Simulation summary

At the r2SCAN level, monoclinic Na6Lu8O18 (P21/c, #14) shows a density of 7.27 g/cm³, an energy above competing phases of 111 meV/atom and a cohesive energy of 5.67 eV/atom.
At the r²SCAN+rVV10 level, rhombohedral Hf4AsN4Cl2 (R-3m, #166) shows a theoretical band gap of 0.00 eV.
According to Boltzmann equation in r²SCAN, Rb4KTlCd2Ga2Se8 (P21) (temperature: 300) has a mean lattice thermal conductivity at 300 K by the Boltzmann equation in r2SCAN of 0.27 W/(m K), a lattice thermal conductivity in its worst direction at 300 K by the Boltzmann equation in r2SCAN of 0.22 W/(m K), a ratio of the best direction's lattice thermal conductivity to the worst's at 300 K by the Boltzmann equation in r2SCAN of 1.59, a mean width of the phonons, as a share of their frequency, at 300 K by the Boltzmann equation in r2SCAN of 6.19 % and a share of the lattice thermal conductivity that is tunnelling between modes at 300 K by the Boltzmann equation in r2SCAN of 52.93 %.
According to r²SCAN+rVV10, SnSbP (Pbam) has a highest vibration at Γ, without the longitudinal shift of 321 cm⁻¹, a frequency of the strongest infrared line of 292 cm⁻¹, a share of the strongest infrared line in the strength of all of 45 %, a strength of the strongest infrared line of 278 km/mol per formula unit and a strength per volume of all the infrared lines of 7.38 km/mol per Å³.
According to r2SCAN, α-NbO2 (I41/a, #88) has a net magnetic moment of 0.00 μB per atom.
According to r2SCAN, tetragonal Al15Co17 (P4/mmm, #123) has a shear modulus of 122 GPa and a Young's modulus of 299 GPa.
At the HSE06+D3 level, 2H-CrS2 shows a volume of 16.3 Å³ per atom.
According to PBEsol, rhombohedral Al6Zn8Cu3Ca2 (R-3m, #166) has a net magnetic moment of 0.00 μB per atom.
According to r²SCAN+rVV10, the (101) surface plane of triclinic Ga4ZnSb4Te (P1, #1) has a surface energy of 0.70 J/m².
According to r2SCAN, the (110) surface plane of tetragonal GaBeBO4 (I-4, #82) has a surface energy of 1.50 J/m².
At the r²SCAN+U level, tetragonal Ni2SrBa6O9 (I4mm, #107) shows a net magnetic moment of 0.00 μB per atom.
According to HSE06, monoclinic Ga5La3O12 (C2, #5) has a theoretical band gap of 4.62 eV.